Simulation summary

Within DD-PBE0 on HSE06 geometries, Co on Hf's site in HfSiO4 (I41/amd) (charge +1, spin 3, about C1 symmetry) (remark: a lower, rearranged state exists; the ground state is unsure) is found to have a net spin on all the Co atoms of 3.25 electrons, a net spin on all the Hf atoms of -0.02 electrons, a net spin on all the O atoms of 2.77 electrons and a net spin on all the Si atoms of 0.00 electrons.